At the DFT (PBEsol) level, Tl₃NS₃ (R3m) shows a computed band gap of 0.21 eV.